Calculated properties

crystal, symmetry, system, functional, remark, result
Sc3HfRh4SbTe3, #111, -, r2SCAN+rVV10, -, calculated bandgap 0.90 eV
CuAl4, #139, -, PBEsol, -, bulk modulus B 97 GPa
MgGeTeO6, #102, "temperature: 300, grain: 20", "Boltzmann equation in PET-MAD, on a structure that the potential relaxed and DFT didn't", -, "mean LTC at 300 K (phonon Boltzmann equation, machine-learned force field) 22.99 W/m-K; largest principal value of the lattice thermal conductivity tensor at 300 K (machine learning interatomic potential, phonon BTE) 25.98 W/m-K; lattice contribution to the thermal conductivity at 300 K, minimized over direction (Boltzmann equation, ML interatomic potential) 21.50 W/m-K; max/min LTC anisotropy at 300 K (MLIP-BTE) 1.21; κ_L,avg (300 K, isotopically pure, BTE, MLIP) 23.80 W/m-K; average phonon broadening relative to mode frequency at 300 K from the BTE with a machine-learning force field 0.83 %"
Y2Cu2O5, Pmmn, -, r2SCAN+U, -, ρ 5.12 g/cc; E_compound − E_competing phases 55 meV atom⁻¹
TlCu2TaTe4, #40, "temperature: 600, bands: hse06, doping: 21", "Boltzmann transport at a constant relaxation time (r2SCAN's bands fitted to HSE06's, with spin-orbit coupling)", -, "thermoelectric power for 10²¹ holes/cm³ at 600 K assuming a constant relaxation time 77 μV/K; hole conductivity effective mass at p = 10²¹ cm⁻³ and 600 K 1.35 m_0; N_v*K* (p = 10²¹ cm⁻³, T = 600 K) 1.0; p-type power factor maximised over carrier concentration at 600 K for a 10 fs scattering time 16.2 μW/(cm K²); (S²σ)_max for hole doping along the highest-PF axis (CRTA, τ = 10 fs, T = 600 K) 27.5 μW/(cm K²); p-type PF_best/PF_worst at 600 K and the optimal doping for the best axis 2.7"
stannite-type Cu2HgSiTe4, -, -, "strained cells' levels (r2SCAN, without spin-orbit coupling)", -, deformation potential constant for holes 2.5 eV
ErGa6, #125, -, r2SCAN, -, ρ 7.46 g/cc; E_compound − E_competing phases -6 meV atom⁻¹; DOS at the Fermi level 0.14 per eV per atom
BiCuO2, #61, (100) surface plane, r2SCAN+U, -, E_vac − E_VBM 4.35 eV
CdTe3, #9, -, r2SCAN+rVV10, -, bulk modulus B 25 GPa
K2AgAu2, #71, -, r2SCAN+rVV10, -, ρ 7.22 g/cc; E_compound − E_competing phases 5 meV atom⁻¹; cohesive energy per atom 2.74 eV per atom; DOS at the Fermi level 0.23 per eV per atom
LaAg8Al4, I4/mcm, -, PBEsol, -, magnetic moment per atom 0.00 μ_B/atom
CuBe2O2F, #166, -, r2SCAN+U, -, bulk modulus B 170 GPa
ScMgB4, #51, -, r2SCAN, -, rigidity modulus 171 GPa; Young's modulus 387 GPa
SrTiN2, P4/nmm, -, r2SCAN, -, rigidity modulus 56.6 GPa; Young's modulus 149 GPa
Ca3Bi2Te6, #166, -, Boltzmann equation in r2SCAN+rVV10, -, "wave-like tunneling fraction of the lattice thermal conductivity at 300 K from the Boltzmann transport equation with r2SCAN 8.63 %; average frequency-normalised phonon linewidth at 300 K (Boltzmann transport, r2SCAN) 1.48 %; orientation-averaged phonon thermal conductivity at 300 K from r²SCAN Boltzmann transport calculations 1.95 W/m-K"
Hf6Sn3SiO20, P2/c, -, HSE06, -, cell volume per atom 11.6 Å³ per atom
CdTa2O6, #146, -, r2SCANh, -, ε(0) 99.7
MgIn2Se2S2, #10, -, r2SCAN+rVV10, -, formation energy per atom -0.91 eV per atom
IrAsS, #160, -, DD-r2SCANH with spin-orbit coupling, -, calculated bandgap 1.15 eV
ScO2, #12, -, r2SCAN, -, ρ 4.04 g/cc; E_compound − E_competing phases 77 meV atom⁻¹; cohesive energy per atom 6.38 eV per atom
YTh3C2As2, #166, -, PBEsol, -, rigidity modulus 68 GPa; Young's modulus 173 GPa
CaFe3Ti4O12, #204, -, r2SCAN+U, the magnetic order is undecided, magnetic moment per atom 0.60 μ_B/atom
Na2IrTaO6, #14, -, r2SCAN, -, bulk modulus B 147 GPa
KAgV2Te2O12, #9, temperature: 300, HSE06, -, "lattice part of the thermal conductivity parallel to c at 300 K (Boltzmann transport theory, HSE06 hybrid DFT) 1.27 W/m-K"